DFT results

| Compound | Method | Remark | Reaction energy (each species adsorbed separately) [eV] |
|---|---|---|---|
| COOH(ads) → CO(ads) + OH(ads) on Rh(100) | rev-vdW-DF2 | not checked against measurements | -0.60 |